First-principles data

## NbW₅Ta₂ in I4/mmm
PBEsol results
volume: 16.3 Å³ per atom

## VGa in Cmcm
r²SCAN results
remark: without LO-TO splitting
highest zone-center phonon: 319 cm⁻¹